Crystal; Case; Method; Remark; Share of the CBM partial charge density in layer 5 from the bottom [%]; Share of the CBM partial charge density in layer 6 from the bottom [%]
a 6-layer stack of BN in Ab Bc Ca Ab Ca Ab stacking; sites lettered from the bottom, anions in capitals; HSE06 on r2SCAN+rVV10 geometries; not checked against measurements; 12; 3
WSe₂ 6-layer with stacking sequence AbA/BcB/AbA/CaC/AbA/BcB; stacking listed bottom to top, anions in uppercase; HSE06 on r2SCAN+rVV10 geometries; not checked against measurements; 20; 5